Calculated properties

Within r²SCAN, intermetallic LaAu2Zn4 [P4_2/mnm] is found to have a mean Bader basin volume (La) of 21.6 Å³, a mean Bader basin volume (Au) of 24.7 Å³ and a mean Bader basin volume (Zn) of 14.8 Å³. Within r²SCAN, intermetallic Sr2AgAu3Sn4 [P-4m2] is found to have an energy of formation of -0.54 eV/atom. Fr3NpF7 [Cm] was studied in r2SCAN+U, where its nearest neighbours (Np–F) equals 2.21 Å and its nearest neighbours (Fr–F) equals 2.97 Å. CdBaB2O5 [C2] was studied in r²SCAN, where its distance to the next valence band equals 0.20 eV. scandium vanadium oxide (ScVO4) [Cmcm] was studied in r²SCAN, where its bulk over shear modulus equals 1.82, its longitudinal sound speed equals 6.83 km/s, its transverse sound speed equals 3.85 km/s, its mean sound speed equals 4.28 km/s, its Debye temperature equals 542 K and its minimum lattice thermal conductivity equals 1.5 W/(m K). Within r2SCAN+rVV10, cesium thallium bromide (Cs5TlBr6) [C2/m] is found to have an electrons per atom (filled shells, Cs 5p) of 6.0, a band centre from the valence band top (filled shells, Cs 5p) of -6.80 eV, an electrons per atom (filled shells, Tl 6s) of 2.0, a band centre from the valence band top (filled shells, Tl 6s) of -3.22 eV, an electrons per atom (filled shells, Tl 6p) of 0.8 and an electrons per atom (filled shells, Br 4p) of 5.7. Within r²SCAN, intermetallic Ba2AgAl7 [P-4m2] is found to have a resistivity times mean free path along worst axis of 41.8 ×10⁻¹⁶ Ω m². Cd3As2O8 [P-1] was studied in r2SCAN shifted to the HSE06 gap, where its refractive index at long wavelengths equals 1.86, its electronic permittivity equals 3.46, its refractive index at 589 nm equals 1.90, its birefringence at long wavelengths equals 0.065, its birefringence at 589 nm equals 0.065 and its Abbe number equals 32. Within r²SCAN, ordered CaZr0.5Ti0.5GeO5 [P-1] is found to have an elastic constant (C24) of 18.5 GPa, an elastic constant (C25) of 11.1 GPa, an elastic constant (C26) of -16.6 GPa, an elastic constant (C34) of -16.6 GPa, an elastic constant (C35) of 5.7 GPa and an elastic constant (C36) of -4.2 GPa. Within r2SCAN + SOC, Y2Ba3O5Br2 [I4/mmm] is found to have a valence spin splitting of 0.00 meV, a valence spin splitting coefficient α of 0.00 eV Å, a conduction spin splitting of 0.00 meV and a conduction spin splitting coefficient α of 0.00 eV Å. Within r2SCAN+rVV10, Ge3SCl4 [Cc] is found to have an energy above hull of 83 meV/atom, a cohesive energy of 3.28 eV/atom and a density of 3.08 g/cm³. Within r2SCAN shifted to the HSE06 gap, lithium silver iridium fluoride (LiAgIrF6) [C2/c] is found to have a calculated onset above band gap of 0.09 eV, an onset of direct absorption at 10 per μm of 1.78 eV, a direct absorption at 589 nm of 24 per μm and an efficiency of an ideal solar cell 0.5 μm thick by direct absorption of 26.4 %. Within r²SCAN, intermetallic La8CoCu2 [C2/m] is found to have a states at the Fermi level of 0.98 per eV per atom. Within r²SCAN, intermetallic LaMg4 [I4/m] is found to have a nearest neighbours (Mg–Mg) of 2.86 Å and a nearest neighbours (La–Mg) of 3.39 Å. scandium magnesium ruthenium carbide (Sc2MgRuC) [P4/mmm] was studied in r²SCAN, where its plasma frequency equals 2.92 eV, its rms Fermi velocity equals 4.22 ×10⁵ m/s, its resistivity times mean free path equals 26.3 ×10⁻¹⁶ Ω m², its lowest plasma frequency equals 2.75 eV, its highest plasma frequency equals 3.22 eV and its resistivity times mean free path along best axis equals 24.6 ×10⁻¹⁶ Ω m². Within r2SCAN+U, francium manganese fluoride (FrMnF4) [P4/n] is found to have a calculated least direct gap of 2.21 eV and a calculated band gap with spin-orbit coupling of 2.08 eV. Within r²SCAN, BiCmS3 [Pnma] is found to have a field gradient Vzz (Bi) of -20.6 ×10²¹ V/m², a field gradient's asymmetry (Bi) of 0.19, a quadrupole coupling size (Bi) of 211 MHz and a highest NQR line (Bi) of 35.0 MHz. C2H5ClN4 [P21/c] was studied in r2SCAN+rVV10, where its hole mass (at 14° from c) equals 16 m_e, its hole mass (along b) equals 18 m_e and its hole mass (at 14° from the normal to the bc plane) equals 28 m_e. palladium gallium germanide (Pd6GaGe) [P4/mmm] was studied in r²SCAN, where its mean Bader basin volume (Pd) equals 15.4 Å³, its mean Bader basin volume (Ga) equals 12.0 Å³ and its mean Bader basin volume (Ge) equals 13.5 Å³. Within r2SCAN+rVV10 shifted to the HSE06 gap, C3H15Cl3MnNO3P [P21] is found to have a refractive index at long wavelengths of 1.63, an electronic permittivity of 2.65, a refractive index at 589 nm of 1.64, a birefringence at long wavelengths of 0.016, a birefringence at 589 nm of 0.016 and a Abbe number of 58. Within r²SCAN, calcium platinum silicide (CaPt2Si2) [I4/mmm] is found to have a states at Fermi level with spin-orbit coupling of 0.38 per eV per atom and a cohesive energy with spin-orbit coupling of 5.26 eV/atom. intermetallic Ag7Zn2Ga2 [Imm2] was studied in r²SCAN, where its energy of formation equals 0.02 eV/atom. intermetallic Sr2Zn15Al2 [R-3m] was studied in r²SCAN, where its states at the Fermi level equals 0.18 per eV per atom. intermetallic Sr8PdPt2 [C2/m] was studied in r²SCAN, where its elastic constant (C11) equals 44.0 GPa, its elastic constant (C12) equals 21.0 GPa, its elastic constant (C13) equals 16.3 GPa, its elastic constant (C22) equals 39.1 GPa, its elastic constant (C23) equals 13.8 GPa and its elastic constant (C33) equals 36.2 GPa.